Computed values

transition-state theory on rev-vdW-DF2//r2SCAN+rVV10 run on bare W(110) slab, HfCl4 adsorbed on a full inhibitor layer of CF3COOH (bound by CF3COOH → C2OF3* + O* + ½ H2; 3.4 per nm²), 10 Pa gas pressure, 1.48 nm² cell (remark: not checked against measurements; with estimated vibrations) finished: log10 of the equilibrium fractional coverage by the intact molecule, ignoring reactions (250 °C) = -5.9
r2SCAN meta-GGA run on GaAs in F-43m, No. 216, CTB on (111), rotation-type twin, biaxially compressed by 2% in the fault plane finished: expansion normal to the fault = 0.01 Å, step in an electron's potential energy across the fault (going towards the cation face) = -0.007 eV
LAK + Boltzmann transport with a constant mean free path run on NaHg in Cmcm, No. 63, r2SCAN-optimized geometry with lattice parameters c < a < b (remark: the same calculation in r2SCAN missed its lab check; so anisotropic that a polycrystal's value can lie far from the mean) finished: apparent carrier density from the size of the mean Hall coefficient at 295 K = 1.46 ×10²² cm⁻³, Hall mobility at 295 K per nm of mean free path = 2.36 cm²/(V s)
HSE06 hybrid DFT run on α-quartz SiO2 in P3221, vacancy of O next to a vacancy of Si, charge +1, spin 1/2, about C1 symmetry, nucleus: O with 2 Si at 1.71 to 1.72 Å, part of the defect, 2.93 Å from the atom with the most spin (remark: this charge is never the stable one) finished: isotropic ¹⁷O hyperfine coupling a = -0.86 MHz, axial ¹⁷O hyperfine coupling b (A∥ = a + 2b) = -1.16 MHz, quadrupole coupling eQVzz/h of ¹⁷O = -7.97 MHz, field-gradient asymmetry η = 0.11, net spin on the atom (in its Voronoi cell) = 0.005 electrons, net p spin on the atom (in its PAW sphere) = 0.004 electrons
r2SCAN on PBEsol geometries run on CoSi in P213, No. 198, randomly distributed C interstitials, concentration of 6.2 per 100 host sites (remark: the interstitials may not be on their most stable site; a cell changed shape, which a film might not allow; not fully relaxed) finished: density of states at the Fermi level = 0.33 states/(eV atom)
ωB97M-V//ωB97X-D3(BJ) run on gaseous ZnMe2(thf), name: dimethyl(tetrahydrofuran)zinc finished: C 2p share of the orbital emptied by vertical ionization = 86 %, C 2s share of the orbital emptied by vertical ionization = 7 %, share of the orbital emptied by vertical ionization that lies outside the free atoms' occupied shells = 5 %, root-mean-square radius of the orbital emptied by vertical ionization = 2.0 Å
optB88-vdW//rev-vdW-DF2 run on B–F bond cleavage in adsorbed BF on Rh(111), leaving B* and F* (remark: not checked against measurements) finished: reaction energy (each species adsorbed separately) = 2.03 eV
optB86b-vdW run on bilayer of H-WSTe (S-W-Te from the bottom) on WSe2 sliding from AbA BcB to AbA CaC stacking, stacking written from the bottom layer up, anion sites capitalized, lattice mismatch fully accommodated by strain (remark: not checked against measurements) finished: lattice constant = 3.320 Å, change in the electrostatic potential step (vacuum above minus below) = 138.4 mV, switchable 2D polarization (half the magnitude of the change in the vertical dipole per area) = 0.613 pC/m
harmonic transition-state theory on optB88-vdW//rev-vdW-DF2 run on HI* dissociation to H* and I* on the Al-terminated Al3Ta(110) surface (remark: the same calculation in rev-vdW-DF2 missed its lab check on barriers; no saddle, as the path falls straight to the products) finished: log10 of the forward rate constant in s⁻¹ (200 °C) = 13.0, log10 of the forward rate constant in s⁻¹ (300 °C) = 13.0, log10 of the forward rate constant in s⁻¹ (400 °C) = 13.0, log10 of the backward rate constant in s⁻¹ (300 °C, per site at unit coverages) = 1.3, log10 of the reaction probability per collision from the gas (300 °C) = 0.0
r2SCAN+rVV10 run on amorphous SiOₓ with x = 1.5 (modelled as Si44O66), reaction Si-Si + H2O → Si-OH + H-Si of one molecule with one Si-Si bond, at one 2.31 Å bond picked as typical, with the attacked Si bonded to 1 O and 3 Si, and the leaving Si to 3 O and 1 Si at angles of 105°, 111° and 116° to the bond (remark: not checked against measurements; the glass is a bond-switching model) finished: energy of the molecule beside the bond before it reacts (relative to the free gas and the empty glass) = -0.64 eV
r2SCAN-D4//ωB97X-D3(BJ) run on LaClBr⁻ formation by electron attachment to gas-phase LaCl2Br with loss of a neutral chlorine atom (remark: not checked against measurements) finished: thermochemical threshold energy at 0 K = 4.04 eV
DD-PBE0 on HSE06 geometries run on InGaZnO4 in P2/m, No. 10, Ga_{i}, Ga and Zn ordered in rows, charge +2, spin 1/2, about Cs symmetry, nucleus: In with 4 O at 2.07 to 2.12 Å, 2 Ga at 2.47 to 2.92 Å and 2 Zn at 2.89 Å, part of the defect and with the most spin (remark: this charge is never the stable one) finished: quadrupole coupling eQVzz/h of ¹¹⁵In = -150 MHz, net spin on the atom (in its Voronoi cell) = 0.210 electrons
ωB97M-V//ωB97X-D3(BJ) run on gaseous PH2(NHMe), name: (methylamino)phosphine finished: N 2p share of the orbital emptied by vertical ionization = 71 %, H 1s share of the orbital emptied by vertical ionization = 21 %, root-mean-square radius of the orbital emptied by vertical ionization = 1.5 Å
DFT (PBEsol) run on Sr2ZrO4 member of the Ruddlesden-Popper homologous series, epitaxial (001) film, 0% in-plane biaxial strain, P42/ncm symmetry (remark: not checked against measurements) finished: strain energy relative to the stress-free cell = 0.0 meV per formula unit, mean in-plane stress (positive if tensile) = 0.0 GPa
r2SCAN-D4//ωB97X-D3(BJ) run on ZnCl⁻ formation by electron attachment to gas-phase ZnClBr with loss of a neutral bromine atom (remark: not checked against measurements) finished: thermochemical threshold energy at 0 K = 1.81 eV
HSE06 hybrid DFT run on wurtzite GaN co-doped with Ca (16.7% of cation sites) and Ta (8.33% of cation sites), σ = 0, monodomain, single SQS configuration, Ga36Ca8Ta4N48 (remark: not checked against measurements) finished: piezoelectric constant e33 = 0.94 C/m², piezoelectric constant e31 = -0.42 C/m², piezoelectric constant e15 = -0.28 C/m², piezoelectric constant e31,f of a clamped film = -0.80 C/m²
r2SCAN+rVV10 run on bare m-ZrO2(-111) surface, surface Zr atom (bonded to 6 O, and to O of the adsorbate; 0.8 Å below the adsorbate-free surface's top heavy atom; one of 2 alike) beside reacted H2O2 (split into HO2 (on Zr) and H (on O)), at a coverage of 0.75/nm² (remark: other products may be lower) finished: shortest bond length Zr-O = 1.98 Å, longest bond length Zr-O = 2.38 Å, bond length Zr-O (to the adsorbate) = 2.38 Å
RPBE//r2SCAN+rVV10 run on Br-exchanged β-Si3N4(0001) (initially 6.0 NH2 and 6.0 NH per nm², 6.0 NH2 per nm² replaced by Br), 1.50 nm² supercell finished: shift of the vacuum level from the unmodified surface (against the potential deep in the slab) = 2.15 eV
r2SCAN+rVV10 run on La-doped m-ZrO2 (P21/c), 6.25 cat% La, with 1.56% compensating O vacancies, film constrained in plane to the (111) net of the polar phase, biaxially strained by 0%, own lowest-energy orientation, alloy modeled by one Zr30La2O63 SQS (remark: the monoclinic phase is strongly distorted) finished: effective coordination number of La = 6.2, mean bond length of La = 2.369 Å, effective coordination number of Zr = 6.5, mean bond length of Zr = 2.129 Å, effective coordination number of O = 3.3, mean bond length of O = 2.130 Å
DFT (PBEsol) run on Cl substituting for Ti at the coincidence interface of C54 TiSi2(001) with Ru(0001), one solute atom per 0.79 nm², matched at 1:3 surface cells, rotated by 29.9°, Ru strained by 2% and 1.4%, with a the shortest axis and c the longest (remark: the same calculation in r2SCAN missed its lab check; an idealized interface, with no sites tried inside the Ru; the conductor would break within itself first) finished: Rice-Wang change in the work of separation per solute atom (negative if embrittling) (solute on the TiSi2 fracture surface) = -5.09 eV
ωB97M-V/SMD//B3LYP-D4 with no outer waters run on [Ni(NH3)3(H2O)3]2+ in water, spin-1 octahedral complex finished: HOMO energy = -10.092 eV, LUMO energy (may be a diffuse state) = 0.533 eV, continuum solvation energy = -847.9 kJ/mol, dipole moment (about the center of mass) = 4.04 D
rev-vdW-DF2 run on MeSH adsorbed on bare β-Mo2N(001), coverage 0.69 × 10¹⁴ cm⁻², molecular state (remark: the surface is metastable, as it has a lower form; at best metastable, as a reacted form is lower in r2SCAN+rVV10) finished: shortest bond from adsorbate S to surface Mo = 2.51 Å
r2SCAN+rVV10 run on monoclinic (P21/c) Hf0.5Zr0.5O2 with Si on 3.12% of the cation sites and uncompensated vacancies on 3.12% of the O sites, stress-free, one quasi-random Zr16Hf15SiO62 cell (remark: not checked against measurements) finished: mean static permittivity (at fixed strain) = 19.5, mean optical permittivity = 5.18, lowest principal static permittivity (at fixed strain) = 14.9, middle principal static permittivity (at fixed strain) = 20.5, highest principal static permittivity (at fixed strain) = 23.2
HSE06 hybrid DFT run on La3Al in Pm-3m, No. 221, relaxed using the r2SCAN functional (remark: the lattice has imaginary phonons at 295 K in one or more functionals) finished: mean Fermi velocity = 4.53 ×10⁵ m/s